Computed values

According to HSE06 hybrid DFT, F₃OTa (Cmcm) has a calculated E_g of 5.2 eV. According to r2SCAN meta-GGA, Ni2SbTe2 (P63mc) has a calculated E_g of 0.0 eV.